Simulation summary

| crystal | space group | theory | result |
|---|---|---|---|
| CdSnSb2 | Fdd2 | r²SCAN | lattice parameter along the a axis 9.289 Å; b 9.290 Å; c 12.97 Å; density 5.631 g/cc; average distance from each atom to its closest neighbor 2.830 Å |
| MgSn2As2 | Cmc21 | GGA-PBEsol | lattice parameter along the a axis 4.416 Å; b 16.21 Å; c 6.679 Å; density 5.719 g/cc; average distance from each atom to its closest neighbor 2.774 Å; min. As–1NN distance 2.692 Å |